When H2O adsorbed on Ru(0001) precovered with 1.3 dmpd per nm² (1.59 nm² cell, dmpd: 2,4-dimethylpentadienyl) is calculated with rev-vdW-DF2, the minimum adsorbate–surface O–Ru distance is 2.33 Å and the d(O–H) in the adsorbate is 0.98 Å.